r2SCAN meta-GGA gives the tetragonal CuPd5Mn2(110) surface (No. 139) a specific surface energy of 1.67 J m⁻².
r2SCAN meta-GGA gives the (110) surface of MgZnO2 (Pmc21) a specific surface energy of 1.30 J m⁻².
r2SCAN meta-GGA gives the monoclinic Ti2Hf2C3(201) surface (No. 12) a specific surface energy of 2.34 J m⁻².
r2SCAN meta-GGA predicts that the tetragonal Bi2CdBa(103) surface (No. 139) has a specific surface energy of 0.43 J m⁻².
r²SCAN+rVV10 predicts that the (11-20) surface of BaBPO5 (P3221) has a specific surface energy of 0.78 J m⁻².
r2SCAN meta-GGA predicts that the tetragonal Ga5CuSe8(001) surface (No. 111) has a specific surface energy of 0.26 J m⁻².
r2SCAN meta-GGA predicts that the zinc-blende Ge0.5Si0.5(210) surface has a specific surface energy of 1.38 J m⁻².
r²SCAN+rVV10 gives the orthorhombic ordered MgTe0.75S0.25(010) surface (No. 25) a specific surface energy of 0.49 J m⁻².
r2SCAN meta-GGA predicts that the orthorhombic Os13Re3(111) surface (No. 38) has a specific surface energy of 2.82 J m⁻².
r2SCAN meta-GGA predicts that the monoclinic RuY2O6(001) surface (No. 14) has a specific surface energy of 0.74 J m⁻².
r2SCAN meta-GGA gives the monoclinic FeMnY2O6(211) surface (No. 14) a specific surface energy of 1.34 J m⁻².
r2SCAN meta-GGA predicts that the orthorhombic ordered Ge0.25Si0.75O2(001) surface (No. 71) has a specific surface energy of 1.31 J m⁻².
r²SCAN+rVV10 predicts that the (100) surface of LiLuW2O8 (P2/c) has a specific surface energy of 0.69 J m⁻².
r²SCAN+rVV10 gives the monoclinic B2F4(10-1) surface (No. 14) a specific surface energy of 0.17 J m⁻².
r²SCAN+D4 gives the rhombohedral BiAs(01-15) surface (No. 160) a specific surface energy of 0.48 J m⁻².
r2SCAN meta-GGA predicts that the orthorhombic Ti4CN(103) surface (No. 74) has a specific surface energy of 2.39 J m⁻².
r2SCAN meta-GGA predicts that the (11-23) surface of Ni2Ga (P63/mmc) (no spin) has a specific surface energy of 2.02 J m⁻².
r2SCAN meta-GGA predicts that the monoclinic ZnAg2SiSe4(032) surface (No. 7) (remark: perhaps lowered by a distortion) has a specific surface energy of 0.28 J m⁻².
r²SCAN+rVV10 gives the rhombohedral Sb8S3(01-18) surface (No. 166) (remark: perhaps lowered by a distortion) a specific surface energy of 0.45 J m⁻².
r2SCAN meta-GGA gives the C15 Co2Y(100) surface a specific surface energy of 1.55 J m⁻².
r²SCAN+rVV10 predicts that the (10-1) surface of Ca3YTi4O12 (Pm) has a specific surface energy of 1.60 J m⁻².
r2SCAN meta-GGA gives the tetragonal BeCu2GeS4(001) surface (No. 121) a specific surface energy of 0.65 J m⁻².
r2SCAN meta-GGA gives the monoclinic AuPd4B(20-1) surface (No. 12) a specific surface energy of 1.47 J m⁻².
r2SCAN meta-GGA predicts that the trigonal HfScSbO6(0001) surface (No. 149) (remark: may be polar) has a specific surface energy of 2.59 J m⁻².
r2SCAN meta-GGA gives the (113) surface of HfCuSiAs (P4/nmm) a specific surface energy of 1.50 J m⁻².
r2SCAN meta-GGA gives the cubic PtGe2(111) surface (No. 225) a specific surface energy of 0.66 J m⁻².
r²SCAN+rVV10 predicts that the triclinic Al2Ge4O12(001) surface (No. 2) has a specific surface energy of 0.17 J m⁻².
r2SCAN meta-GGA gives the antiperovskite TlEr3C(310) surface a specific surface energy of 1.60 J m⁻².
r²SCAN+rVV10 gives the trigonal ZnMg2As2(0001) surface (No. 156) a specific surface energy of 0.79 J m⁻².
r2SCAN meta-GGA gives the (121) surface of GdAlO3 perovskite (Pnma) a specific surface energy of 1.58 J m⁻².
r2SCAN meta-GGA predicts that the hexagonal Zn3Ag2Ba(21-30) surface (No. 191) (remark: perhaps lowered by a distortion) has a specific surface energy of 0.65 J m⁻².
r2SCAN meta-GGA predicts that the orthorhombic CrScC2(011) surface (No. 59) has a specific surface energy of 2.00 J m⁻².